Ac1 Cd1 Pd4 in F-43m; DFT-r2SCAN; volume 19.4 Å³/atom
Ni4 Sc1 Y1 in F-43m; DFT-r2SCAN; volume 14.2 Å³/atom